HSEsol predicts that Mg₃Pd₄Cd₂ (space group P3̄m1, #164) has an average volume per atom of 16.4 Å³/atom.